Calculated properties

compound	system	theory	remark	per-cell infrared absorption intensity for light polarized normal to the surface [km/mol]
SiO2(101) (α-cristobalite, 4.9 single silanols/nm²)	band of the antisymmetric C-H stretch of CH3 bonded to N (the lower in wavenumber of 2 such; 4 modes per cell) at the reacting site after the step O-SiMe3* + SiH(NMe2)3 → O-SiH(NMe2)2* + SiMe3(NMe2) (earlier: SiMe3(NMe2) binds at O-H and loses NMe2 as HNMe2), cell area 1.6 nm²	DFT (PBEsol)	not checked against measurements; the product may have lower forms	40